Calculated properties

compound & space group & system & lab value & method & remark & formation energy [eV per atom] \\
\hline
HfSn$_{3}$S$_{8}$ & C2/m & free-standing 2D crystal, 1-layer-thick film & - & PET-OMat-S+D3(BJ) (machine-learned potential) & - & -0.73 \\
TiCrN$_{2}$ & P-6 & - & - & PET-OMat-S (machine-learned potential) & - & -0.83 \\
Y2InN3 & Pmmm & - & - & DFT (PBEsol) & - & -1.19 \\
Zn$_{3}$STe$_{2}$ & P3m1 & - & - & MACE-MPA-0 (machine-learned potential) & - & -0.54 \\
zincblende CdSe & - & - & CdSe (P63mc): formation enthalpy = -32.6 kcal/mol (300 K) & PET-OMat-S (machine-learned potential) & - & -0.62 \\
ZrSe3 & P21/m & - & - & DFT-LDA & doubtful: it includes the strain energy of another functional's geometry & -1.10 \\
HfZrGe$_{2}$S$_{2}$ & P4mm & - & - & r2SCAN meta-GGA & - & -1.26 \\
ZrTiO4 & Pmma & - & ZrTiO4 (Pbcn): formation enthalpy = -3.4964 eV/atom (298 K) & DFT (PBEsol) & - & -3.28 \\
auricupride (AuCu$_{3}$) & - & - & formation enthalpy = -26.8 kJ/mol (L12) & r2SCAN meta-GGA & - & -0.04 \\
ZnTe & F-43m & - & formation enthalpy = -28.1 kcal/mol (298 K) & r2SCAN meta-GGA & doubtful: it includes the strain energy of another functional's geometry & -0.57 \\
Cs$_{2}$CuNbSe$_{4}$ & Fddd & - & - & r2SCAN+SOC & doubtful: it includes the strain energy of another functional's geometry & -1.17 \\
Pt6Li6Zn2SnGe & Fmm2 & - & - & DFT (PBEsol) & - & -0.42 \\